Calculated properties

Formula; Symmetry; Case; experiment; Method; Remark; Result
(010)-oriented GeSiO₄ surface; Cmmm; film thickness 6.2 Å; -; PBE+D3; -; ionization energy 7.96 eV
(110)-oriented cubic BP surface; -; film thickness 8.0 Å; -; HSE06@PBE; -; electron affinity 4.75 eV
Ge₃TiO₈; C2/m; -; -; r²SCAN; -; "lattice constant a 8.916 Å; lattice constant b 5.815 Å; lattice constant c 4.460 Å; β of the conventional cell 90.24 °"
SiGe; R3̄m; neutral H interstitial, 52-site supercell; Si0.5Ge0.5 (alloy, amorphous): optical gap = 1.45 eV (film, hydrogenated a-Si,Ge:H, about 50 at.% Ge, glow discharge, Tauc plot); GGA-PBE; -; "computed widest gap near the Fermi level 0.312 eV; computed gap between filled and empty levels 0.000 eV"
(112̄0)-oriented MgZnTe₂ surface; P3m1; film thickness 4.4 Å; -; HSE06@PBE; -; computed band gap 3.61 eV
Bi₄SbAs₃; R3m; -; -; RPBE+D3; -; density of states within about 0.4 eV of the Fermi level 0.149 states/eV per atom
MgZn₃O₄; P3m1; -; -; MACE-MPA-0 (machine-learned potential); -; formation energy -1.87 eV per atom
(001)-oriented Ge-III surface; -; 9.0 Å slab, dangling bonds saturated with H; -; HSE06; -; electron affinity 3.55 eV
CdHgS2; P3m1; (11-20) surface, 6.2 Å film; -; GGA-PBEsol; -; "mean distance to the nearest neighbour 2.468 Å; distance between the film's outermost nuclei 4.426 Å; shortest distance between two atoms 2.427 Å"
W₄S₃Se₅; P3m1; neutral vacancy on the W sublattice (site 1 of 4), 36-atom supercell, referenced to the pure elements; -; PBE+D3(BJ); -; formation energy 5.29 eV
Hf₂ZrS₃Se₃; -; sheet; -; GGA-PBEsol; -; "computed widest gap near the Fermi level 0.682 eV; computed gap between filled and empty levels 0.682 eV"
Au3Cu; Pm-3m; (111) surface, 9.2 Å film; -; GGA-PBE; doubtful: it includes the strain energy of another functional's geometry; surface energy 0.76 J/m²